When an O atom (neighbours Ga at 1.94 Å (which has 6 O), Ga at 1.98 Å (5 O), Ga at 2.12 Å (4 O), In at 2.20 Å (6 O); 3.1 Å from the defect) at an O vacancy (charge +1; the missing O was bonded to 2 In and 1 Ga; nearest metals Ga at 1.9 Å, In at 2.7 Å, Ga at 3.0 Å, Ga at 3.2 Å and In at 3.2 Å) in a-In-Ga-O (cation ratio In:Ga = 1:2) is calculated with r2SCAN (remark: not checked against measurements; a learned potential made the glass; it may ionize in a larger cell; this form is never the stable one in HSE06), the ¹⁷O isotropic hyperfine coupling constant is -60.4 MHz, the principal value of A(¹⁷O) with the smallest magnitude is -50.2 MHz, the principal ¹⁷O HFCC (middle in magnitude) is -50.2 MHz and the principal ¹⁷O HFCC (largest in magnitude) is -80.8 MHz.
When an O atom (neighbours Zn at 1.95 Å (which has 5 O), In at 2.09 Å (4 O), In at 2.21 Å (6 O); 2.86 Å from the defect) at an O vacancy (charge +1; the missing O was bonded to 3 In and 1 Zn; nearest metals In at 2.2 Å, In at 2.2 Å, Zn at 2.7 Å, In at 2.8 Å and Zn at 3.7 Å) in amorphous In-Ga-Zn oxide (In:Ga:Zn = 10:1:1) is calculated with LAK on r2SCAN geometries (remark: not checked against measurements; a learned potential made the glass; this form is never the stable one in HSE06), the ¹⁷O isotropic hyperfine coupling constant is -75.0 MHz, the principal value of A(¹⁷O) with the smallest magnitude is -57.0 MHz, the principal ¹⁷O HFCC (middle in magnitude) is -57.0 MHz and the principal ¹⁷O HFCC (largest in magnitude) is -110 MHz.
We ran r2SCAN on an O atom (neighbours Zn at 2.00 Å (which has 5 O), In at 2.21 Å (6 O), In at 2.24 Å (6 O), Zn at 2.36 Å (6 O); 2.41 Å from the defect) at interstitial H (charge 0; as H on metal; nearest metals Zn at 1.7 Å, In at 2.1 Å, In at 2.4 Å, In at 3.0 Å and In at 3.3 Å) in amorphous In-Zn oxide (In:Zn = 1:1) (remark: a learned potential made the glass; the structure isn't a minimum in HSE06; this form is never the stable one in HSE06) and found that its ¹⁷O isotropic hyperfine coupling constant is -32.2 MHz, its principal value of A(¹⁷O) with the smallest magnitude is -6.5 MHz, its principal ¹⁷O HFCC (middle in magnitude) is -7.0 MHz and its principal ¹⁷O HFCC (largest in magnitude) is -83.2 MHz.
When an O atom (neighbours Ga at 1.99 Å (which has 5 O), Ga at 2.15 Å (6 O), In at 2.22 Å (6 O), In at 2.28 Å (5 O); 2.72 Å from the defect) at an O vacancy (charge +1; the missing O was bonded to 3 In and 1 Zn; nearest metals In at 2.1 Å, Zn at 2.2 Å, In at 2.6 Å, In at 3.1 Å and In at 3.3 Å) in amorphous InGaZnO4 (cooled at 3 K/ps) is calculated with r2SCAN (remark: not checked against measurements; a learned potential made the glass; it may ionize in a larger cell; this form is never the stable one in HSE06), the ¹⁷O isotropic hyperfine coupling constant is -56.0 MHz, the principal value of A(¹⁷O) with the smallest magnitude is -51.2 MHz, the principal ¹⁷O HFCC (middle in magnitude) is -51.4 MHz and the principal ¹⁷O HFCC (largest in magnitude) is -65.5 MHz.
We ran r2SCAN on an O atom (neighbours In at 2.16 Å (which has 6 O), In at 2.17 Å (5 O), In at 2.30 Å (5 O), In at 2.34 Å (6 O); 3.08 Å from the defect) at an O vacancy (charge +1; the missing O was bonded to 1 In and 2 Zn; nearest metals Zn at 1.8 Å, In at 2.0 Å, Zn at 2.3 Å, In at 3.1 Å and In at 3.6 Å) in a-In-Zn-O (cation ratio In:Zn = 5:1) (remark: not checked against measurements; a learned potential made the glass; it may ionize in a larger cell; this form is never the stable one in HSE06) and found that its ¹⁷O isotropic hyperfine coupling constant is -50.0 MHz, its principal value of A(¹⁷O) with the smallest magnitude is -42.5 MHz, its principal ¹⁷O HFCC (middle in magnitude) is -42.7 MHz and its principal ¹⁷O HFCC (largest in magnitude) is -64.8 MHz.
We ran r2SCAN on an O atom (neighbours Ga at 1.82 Å (which has 3 O), Ga at 1.91 Å (5 O), Zn at 1.97 Å (5 O); 2.67 Å from the defect) at an O vacancy holding one H (charge 0; as H on metal; the missing O was bonded to 2 Ga and 1 Zn; nearest metals Ga at 1.7 Å, Ga at 1.8 Å, Zn at 2.4 Å, Ga at 2.9 Å and Ga at 3.1 Å) in a-Ga-Zn-O (cation ratio Ga:Zn = 5:1) (remark: not checked against measurements; a learned potential made the glass; this form is never the stable one in HSE06) and found that its ¹⁷O isotropic hyperfine coupling constant is -27.8 MHz, its principal value of A(¹⁷O) with the smallest magnitude is -14.8 MHz, its principal ¹⁷O HFCC (middle in magnitude) is -15.5 MHz and its principal ¹⁷O HFCC (largest in magnitude) is -53.1 MHz.
We ran LAK on r2SCAN geometries on an O atom (neighbours Zn at 2.05 Å (which has 4 O), In at 2.12 Å (5 O), In at 2.12 Å (6 O), Zn at 2.16 Å (5 O); 2.39 Å from the defect) at an O vacancy holding two H (charge +1; as two H on metals; the missing O was bonded to 2 In and 2 Zn; nearest metals Zn at 1.9 Å, In at 2.1 Å, In at 2.3 Å, Zn at 3.0 Å and Zn at 3.4 Å) in a-In-Zn-O (cation ratio In:Zn = 1:2) (remark: a learned potential made the glass; this form is never the stable one in HSE06) and found that its ¹⁷O isotropic hyperfine coupling constant is -32.4 MHz, its principal value of A(¹⁷O) with the smallest magnitude is -16.6 MHz, its principal ¹⁷O HFCC (middle in magnitude) is -16.8 MHz and its principal ¹⁷O HFCC (largest in magnitude) is -63.7 MHz.
We ran HSE06 on r2SCAN geometries on an O atom (neighbours Ga at 1.83 Å (which has 4 O), Ga at 1.87 Å (4 O), Ga at 1.90 Å (4 O); 2.7 Å from the defect) at interstitial H (charge 0; as a hydroxyl; nearest metals Ga at 2.1 Å, Ga at 2.5 Å, Ga at 2.6 Å, Ga at 3.0 Å and Ga at 3.0 Å) in amorphous Ga₂O₃ (remark: not checked against measurements; a learned potential made the glass; it may ionize in a larger cell; this form is never the stable one in HSE06) and found that its ¹⁷O isotropic hyperfine coupling constant is -111 MHz, its principal value of A(¹⁷O) with the smallest magnitude is -101 MHz, its principal ¹⁷O HFCC (middle in magnitude) is -101 MHz and its principal ¹⁷O HFCC (largest in magnitude) is -130 MHz.
When an O atom (neighbours Ga at 1.82 Å (which has 4 O), Ga at 1.89 Å (3 O), Ga at 1.93 Å (5 O); 2.98 Å from the defect) at an O vacancy holding one H (charge 0; as H on metal; the missing O was bonded to 2 Ga and 2 Zn; nearest metals Ga at 1.6 Å, Ga at 1.7 Å, Zn at 2.1 Å, Zn at 2.4 Å and Zn at 2.9 Å) in a-Ga-Zn-O (cation ratio Ga:Zn = 1:1) is calculated with LAK on r2SCAN geometries (remark: not checked against measurements; a learned potential made the glass; this form is never the stable one in HSE06), the ¹⁷O isotropic hyperfine coupling constant is -31.9 MHz, the principal value of A(¹⁷O) with the smallest magnitude is -23.9 MHz, the principal ¹⁷O HFCC (middle in magnitude) is -24.3 MHz and the principal ¹⁷O HFCC (largest in magnitude) is -47.6 MHz.
We ran HSE06 on r2SCAN geometries on an O atom (neighbours Ga at 1.85 Å (which has 4 O), Zn at 1.94 Å (5 O), In at 2.10 Å (6 O); H at 2.10 Å; 2.1 Å from the defect) at interstitial H (charge 0; as unbonded H; nearest metals Zn at 2.3 Å, Ga at 2.5 Å, Zn at 2.7 Å, Ga at 2.7 Å and In at 2.7 Å) in amorphous In-Ga-Zn-O (In:Ga:Zn = 1:2:1) (remark: a learned potential made the glass; this form is never the stable one in HSE06) and found that its ¹⁷O isotropic hyperfine coupling constant is -68.0 MHz, its principal value of A(¹⁷O) with the smallest magnitude is -51.0 MHz, its principal ¹⁷O HFCC (middle in magnitude) is -51.0 MHz and its principal ¹⁷O HFCC (largest in magnitude) is -102 MHz.
We ran HSE06 on r2SCAN geometries on an O atom (neighbours Ga at 1.83 Å (which has 4 O), Ga at 1.92 Å (3 O), In at 2.14 Å (4 O); 2.86 Å from the defect) at an O vacancy (charge +1; the missing O was bonded to 3 Ga; nearest metals Ga at 1.9 Å, Ga at 2.2 Å, Ga at 2.2 Å, Ga at 3.3 Å and In at 3.3 Å) in amorphous In-Ga oxide (In:Ga = 1:1) (remark: not checked against measurements; a learned potential made the glass; it may ionize in a larger cell; this form is never the stable one in HSE06) and found that its ¹⁷O isotropic hyperfine coupling constant is -87.0 MHz, its principal value of A(¹⁷O) with the smallest magnitude is -80.0 MHz, its principal ¹⁷O HFCC (middle in magnitude) is -80.0 MHz and its principal ¹⁷O HFCC (largest in magnitude) is -101 MHz.
We ran LAK on r2SCAN geometries on an O atom (neighbours Zn at 1.90 Å (which has 4 O), Zn at 1.92 Å (4 O), Zn at 1.92 Å (3 O), Zn at 2.08 Å (3 O); 2.48 Å from the defect) with the most spin in its sphere at an O vacancy holding two H (charge +1; as two H on metals; the missing O was bonded to 4 Zn; nearest metals Zn at 1.8 Å, Zn at 2.1 Å, Zn at 2.5 Å, Zn at 2.8 Å and Ga at 3.4 Å) in amorphous In-Ga-Zn-O (In:Ga:Zn = 1:3:6) (remark: a learned potential made the glass; the structure isn't a minimum in HSE06; this form is never the stable one in HSE06) and found that its ¹⁷O isotropic hyperfine coupling constant is -32.0 MHz, its principal value of A(¹⁷O) with the smallest magnitude is 2.0 MHz, its principal ¹⁷O HFCC (middle in magnitude) is 2.0 MHz and its principal ¹⁷O HFCC (largest in magnitude) is -101 MHz.
When an O atom (neighbours Ga at 1.87 Å (which has 4 O), Zn at 1.97 Å (4 O), In at 2.08 Å (4 O), Zn at 2.37 Å (5 O); 5.29 Å from the defect) at an O vacancy holding one H (charge 0; as H on metal; the missing O was bonded to 2 Ga and 1 Zn; nearest metals Ga at 1.9 Å, Zn at 1.9 Å, Ga at 2.5 Å, Ga at 3.2 Å and In at 3.4 Å) in amorphous In-Ga-Zn oxide (In:Ga:Zn = 1:3:2) is calculated with r2SCAN (remark: not checked against measurements; a learned potential made the glass; this form is never the stable one in HSE06), the ¹⁷O isotropic hyperfine coupling constant is -67.4 MHz, the principal value of A(¹⁷O) with the smallest magnitude is -53.4 MHz, the principal ¹⁷O HFCC (middle in magnitude) is -53.9 MHz and the principal ¹⁷O HFCC (largest in magnitude) is -95.0 MHz.
When an O atom (neighbours Ga at 1.84 Å (which has 4 O), Zn at 1.86 Å (3 O), Zn at 1.95 Å (4 O); 3.68 Å from the defect) at an O vacancy holding one H (charge 0; as H on metal; the missing O was bonded to 1 In, 1 Ga and 2 Zn; nearest metals Ga at 1.8 Å, Zn at 2.3 Å, In at 2.5 Å, Zn at 2.5 Å and Ga at 3.4 Å) in amorphous In-Ga-Zn-O (In:Ga:Zn = 1:1:2) is calculated with LAK on r2SCAN geometries (remark: not checked against measurements; a learned potential made the glass; this form is never the stable one in HSE06), the ¹⁷O isotropic hyperfine coupling constant is -42.9 MHz, the principal value of A(¹⁷O) with the smallest magnitude is -28.9 MHz, the principal ¹⁷O HFCC (middle in magnitude) is -29.3 MHz and the principal ¹⁷O HFCC (largest in magnitude) is -70.4 MHz.
When an O atom (neighbours Zn at 1.90 Å (which has 3 O), In at 2.21 Å (4 O), In at 2.27 Å (4 O), In at 2.37 Å (6 O); 2.87 Å from the defect) at an O vacancy (charge +1; the missing O was bonded to 1 In and 3 Zn; nearest metals In at 2.2 Å, Zn at 2.2 Å, Zn at 2.3 Å, Zn at 2.5 Å and Zn at 3.7 Å) in amorphous In-Ga-Zn-O (In:Ga:Zn = 2:1:2) is calculated with r2SCAN (remark: not checked against measurements; a learned potential made the glass; it may ionize in a larger cell; this form is never the stable one in HSE06), the ¹⁷O isotropic hyperfine coupling constant is -95.0 MHz, the principal value of A(¹⁷O) with the smallest magnitude is -84.0 MHz, the principal ¹⁷O HFCC (middle in magnitude) is -85.0 MHz and the principal ¹⁷O HFCC (largest in magnitude) is -115 MHz.
When an O atom (neighbours Ga at 1.85 Å (which has 4 O), Zn at 2.00 Å (4 O), In at 2.11 Å (6 O); 2.42 Å from the defect) at interstitial H (charge 0; as H on metal; nearest metals Zn at 1.7 Å, In at 2.2 Å, Zn at 2.6 Å, Ga at 3.0 Å and Ga at 3.2 Å) in amorphous In-Ga-Zn-O (In:Ga:Zn = 5:1:3) is calculated with HSE06 on r2SCAN geometries (remark: a learned potential made the glass; the structure isn't a minimum in HSE06; this form is never the stable one in HSE06), the ¹⁷O isotropic hyperfine coupling constant is -32.0 MHz, the principal value of A(¹⁷O) with the smallest magnitude is -11.5 MHz, the principal ¹⁷O HFCC (middle in magnitude) is -12.1 MHz and the principal ¹⁷O HFCC (largest in magnitude) is -72.6 MHz.
When an O atom (neighbours Zn at 1.92 Å (which has 4 O), Zn at 1.96 Å (5 O), Zn at 1.97 Å (4 O), Ga at 2.21 Å (4 O); 2.95 Å from the defect) at an O vacancy (charge +1; the missing O was bonded to 1 Ga and 2 Zn; nearest metals Ga at 1.7 Å, Zn at 1.9 Å, Zn at 2.3 Å, Ga at 3.0 Å and Ga at 3.5 Å) in a-Ga-Zn-O (cation ratio Ga:Zn = 1:2) is calculated with r2SCAN (remark: not checked against measurements; a learned potential made the glass; this form is never the stable one in HSE06), the ¹⁷O isotropic hyperfine coupling constant is -54.7 MHz, the principal value of A(¹⁷O) with the smallest magnitude is -43.8 MHz, the principal ¹⁷O HFCC (middle in magnitude) is -44.0 MHz and the principal ¹⁷O HFCC (largest in magnitude) is -76.2 MHz.
We ran LAK on r2SCAN geometries on an O atom (neighbours Zn at 1.95 Å (which has 4 O), Zn at 1.95 Å (4 O), Zn at 2.02 Å (4 O), In at 2.26 Å (6 O); 2.46 Å from the defect) at an O vacancy holding two H (charge +1; as two H on metals; the missing O was bonded to 2 In and 1 Ga; nearest metals Ga at 1.7 Å, In at 2.1 Å, Zn at 3.1 Å, In at 3.3 Å and Zn at 3.3 Å) in amorphous In-Ga-Zn-O (In:Ga:Zn = 5:1:6) (remark: a learned potential made the glass; the structure isn't a minimum in HSE06; this form is never the stable one in HSE06) and found that its ¹⁷O isotropic hyperfine coupling constant is -48.2 MHz, its principal value of A(¹⁷O) with the smallest magnitude is -29.7 MHz, its principal ¹⁷O HFCC (middle in magnitude) is -30.1 MHz and its principal ¹⁷O HFCC (largest in magnitude) is -84.7 MHz.
We ran r2SCAN on an O atom (neighbours In at 2.12 Å (which has 6 O), In at 2.14 Å (6 O), In at 2.18 Å (6 O); 2.84 Å from the defect) at an O vacancy (charge +1; the missing O was bonded to 2 In and 1 Ga; nearest metals Ga at 1.7 Å, In at 2.0 Å, In at 2.1 Å, In at 3.1 Å and Ga at 3.2 Å) in amorphous In-Ga-Zn-O (In:Ga:Zn = 4:2:3) (remark: not checked against measurements; a learned potential made the glass; this form is never the stable one in HSE06) and found that its ¹⁷O isotropic hyperfine coupling constant is -44.8 MHz, its principal value of A(¹⁷O) with the smallest magnitude is -36.1 MHz, its principal ¹⁷O HFCC (middle in magnitude) is -36.5 MHz and its principal ¹⁷O HFCC (largest in magnitude) is -61.9 MHz.
We ran r2SCAN on an O atom (neighbours Zn at 1.91 Å (which has 5 O), Zn at 1.96 Å (4 O), In at 2.06 Å (5 O); 2.45 Å from the defect) at interstitial H (charge 0; as H on metal; nearest metals Zn at 1.7 Å, Zn at 2.0 Å, Zn at 3.0 Å, Zn at 3.2 Å and In at 3.3 Å) in amorphous In-Ga-Zn oxide (In:Ga:Zn = 1:1:4) (remark: a learned potential made the glass; the structure isn't a minimum in HSE06; this form is never the stable one in HSE06) and found that its ¹⁷O isotropic hyperfine coupling constant is -35.1 MHz, its principal value of A(¹⁷O) with the smallest magnitude is -21.7 MHz, its principal ¹⁷O HFCC (middle in magnitude) is -21.9 MHz and its principal ¹⁷O HFCC (largest in magnitude) is -61.5 MHz.
When an O atom (neighbours Zn at 1.91 Å (which has 4 O), Zn at 1.97 Å (4 O), Zn at 2.01 Å (4 O), Ga at 2.15 Å (5 O); 2.49 Å from the defect) at interstitial H (charge 0; as H on metal; nearest metals Zn at 1.7 Å, In at 2.0 Å, Zn at 2.8 Å, Zn at 2.9 Å and Zn at 3.0 Å) in amorphous In-Ga-Zn-O (In:Ga:Zn = 2:1:3) is calculated with r2SCAN (remark: a learned potential made the glass; the structure isn't a minimum in HSE06; this form is never the stable one in HSE06), the ¹⁷O isotropic hyperfine coupling constant is -18.0 MHz, the principal value of A(¹⁷O) with the smallest magnitude is -1.6 MHz, the principal ¹⁷O HFCC (middle in magnitude) is -1.8 MHz and the principal ¹⁷O HFCC (largest in magnitude) is -50.5 MHz.
We ran LAK on r2SCAN geometries on an O atom (neighbours Ga at 1.82 Å (which has 3 O), In at 2.14 Å (5 O), In at 2.20 Å (5 O), Ga at 2.34 Å (5 O); 3.16 Å from the defect) at an O vacancy (charge +1; the missing O was bonded to 1 In and 2 Ga; nearest metals Ga at 1.7 Å, In at 1.9 Å, Ga at 2.3 Å, Ga at 3.2 Å and Ga at 3.4 Å) in a-In-Ga-O (cation ratio In:Ga = 1:5) (remark: not checked against measurements; a learned potential made the glass; this form is never the stable one in HSE06) and found that its ¹⁷O isotropic hyperfine coupling constant is -39.5 MHz, its principal value of A(¹⁷O) with the smallest magnitude is -27.9 MHz, its principal ¹⁷O HFCC (middle in magnitude) is -28.1 MHz and its principal ¹⁷O HFCC (largest in magnitude) is -62.4 MHz.
We ran HSE06 on r2SCAN geometries on an O atom (neighbours In at 2.11 Å (which has 5 O), In at 2.15 Å (5 O), In at 2.19 Å (6 O); 2.65 Å from the defect) at an O vacancy holding one H (charge 0; as H on metal; the missing O was bonded to 3 In and 1 Zn; nearest metals In at 1.9 Å, Ga at 1.9 Å, In at 2.5 Å, In at 3.0 Å and Zn at 3.0 Å) in amorphous In-Ga-Zn-O (In:Ga:Zn = 4:1:1) (remark: not checked against measurements; a learned potential made the glass; the structure isn't a minimum in HSE06; it may ionize in a larger cell; this form is never the stable one in HSE06) and found that its ¹⁷O isotropic hyperfine coupling constant is -34.9 MHz, its principal value of A(¹⁷O) with the smallest magnitude is -21.1 MHz, its principal ¹⁷O HFCC (middle in magnitude) is -21.4 MHz and its principal ¹⁷O HFCC (largest in magnitude) is -62.3 MHz.
We ran r2SCAN on an O atom (neighbours Ga at 1.89 Å (which has 4 O), Zn at 1.90 Å (3 O), Ga at 1.93 Å (4 O); 2.42 Å from the defect) at an O vacancy (charge +1; the missing O was bonded to 1 In, 2 Ga and 1 Zn; nearest metals Ga at 1.8 Å, Ga at 1.9 Å, In at 2.2 Å, Zn at 2.2 Å and In at 3.7 Å) in amorphous In-Ga-Zn-O (In:Ga:Zn = 2:1:1) (remark: not checked against measurements; a learned potential made the glass; this form is never the stable one in HSE06) and found that its ¹⁷O isotropic hyperfine coupling constant is -59.2 MHz, its principal value of A(¹⁷O) with the smallest magnitude is -50.9 MHz, its principal ¹⁷O HFCC (middle in magnitude) is -50.9 MHz and its principal ¹⁷O HFCC (largest in magnitude) is -75.7 MHz.
When an O atom (neighbours Zn at 2.06 Å (which has 4 O), In at 2.11 Å (5 O), In at 2.25 Å (6 O), In at 2.33 Å (6 O), Zn at 2.50 Å (5 O); H at 2.30 Å; 2.3 Å from the defect) at interstitial H (charge 0; as H on metal; nearest metals Zn at 1.7 Å, Zn at 1.8 Å, Zn at 2.8 Å, Zn at 2.9 Å and In at 2.9 Å) in a-In-Zn-O (cation ratio In:Zn = 1:3) is calculated with HSE06 on r2SCAN geometries (remark: a learned potential made the glass; the structure isn't a minimum in HSE06; this form is never the stable one in HSE06), the ¹⁷O isotropic hyperfine coupling constant is -38.0 MHz, the principal value of A(¹⁷O) with the smallest magnitude is -20.1 MHz, the principal ¹⁷O HFCC (middle in magnitude) is -20.2 MHz and the principal ¹⁷O HFCC (largest in magnitude) is -73.6 MHz.
We ran LAK on r2SCAN geometries on an O atom (neighbours Zn at 1.99 Å (which has 3 O), Zn at 2.03 Å (4 O), Zn at 2.06 Å (4 O), In at 2.24 Å (6 O); 2.49 Å from the defect) with the most spin in its sphere at interstitial H (charge 0; as H on metal; nearest metals Zn at 1.7 Å, Zn at 1.7 Å, In at 2.8 Å, Zn at 3.0 Å and In at 3.0 Å) in a-In-Zn-O (cation ratio In:Zn = 1:5) (remark: a learned potential made the glass; the structure isn't a minimum in HSE06; this form is never the stable one in HSE06) and found that its ¹⁷O isotropic hyperfine coupling constant is -28.0 MHz, its principal value of A(¹⁷O) with the smallest magnitude is 0.0 MHz, its principal ¹⁷O HFCC (middle in magnitude) is 1.0 MHz and its principal ¹⁷O HFCC (largest in magnitude) is -86.0 MHz.